Computed values

Q: What does DFT (r2SCAN) give for P21/c-phase Hf$_{0.5}$Zr$_{0.5}$O$_2$ with 6.25% of the cation sites taken by Nb and 3.12% of the anion sites taken by N (zero stress, one Hf$_{15}$Zr$_{15}$Nb$_2$O$_{62}$N$_2$ special quasirandom structure (SQS)) (remark: not checked against measurements)?
A: The mean optical permittivity is 4.90.

Q: What does DFT (PBEsol) give for the tetragonal (P42/nmc) phase of Hf$_{0.5}$Zr$_{0.5}$O$_2$ doped with Mg on 3.12% of cation sites, with 1.56% of the O sites vacant for charge compensation (coherent with the (001) plane of the polar phase at 0% biaxial strain, in its own most stable orientation, one SQS supercell (Zr$_{16}$Hf$_{15}$MgO$_{63}$)) (remark: not checked against measurements; the cell is held, and may deform if free)?
A: The mean optical permittivity is 5.27.

Task: estimate the r2SCAN+rVV10 result for tetragonal (P42/nmc) Hf0.75Zr0.25O2 with La on 6.25% of the cation sites and compensating vacancies on 1.56% of the O sites (stress-free, one quasi-random Hf23Zr7La2O63 cell) (remark: not checked against measurements; the tetragonal cell is distorted, and is tetragonal only on average; the cell is held, and may deform if free; the atoms moved further after the cell was relaxed, which leaves some stress).
Answer: mean optical permittivity 4.80

Task: estimate the DFT-LDA result for N-doped Pca2₁ HfO$_2$ with N substituting on 6.25% of the anion sublattice and compensating O vacancies on 3.12% of O sites (relaxed lattice, Hf$_{32}$O$_{58}$N$_4$ simulation cell) (remark: not checked against measurements).
Answer: mean optical permittivity 5.36

Q: What does DFT (PBEsol) give for tetragonal (P42/nmc) HfO2 with Mg on 3.12% of the cation sites and compensating vacancies on 1.56% of the O sites (clamped to the polar phase's (111) plane at +3% biaxial strain, in its own lowest orientation, one quasi-random Hf31MgO63 cell) (remark: not checked against measurements; the tetragonal cell is distorted, and is tetragonal only on average)?
A: The mean optical permittivity is 4.96.

Q: What does r2SCAN+rVV10 give for P42/nmc tetragonal HfO$_2$:(Nb,N), Nb on 6.25% of cation sites, N on 3.12% of anion sites (zero stress, one Hf$_{30}$Nb$_2$O$_{62}$N$_2$ special quasirandom structure (SQS)) (remark: not checked against measurements; the cell is held, and may deform if free)?
A: The mean optical permittivity is 4.93.

Task: estimate the DFT-LDA result for tetragonal (P42/nmc) Hf0.5Zr0.5O2 with Ti on 6.25% of the cation sites (clamped to the polar phase's (001) plane at +1% biaxial strain, in its own lowest orientation, one quasi-random Hf15Zr15Ti2O64 cell) (remark: not checked against measurements; the tetragonal cell is distorted, and is tetragonal only on average).
Answer: mean optical permittivity 5.37

Q: What does DFT (PBEsol) give for tetragonal (P42/nmc) Hf0.5Zr0.5O2 with Eu on 18.8% of the cation sites and compensating vacancies on 4.69% of the O sites (stress-free, one quasi-random Hf13Zr13Eu6O61 cell) (remark: not checked against measurements; the tetragonal cell is distorted, and is tetragonal only on average; nearer to cubic than to tetragonal)?
A: The mean optical permittivity is 5.18.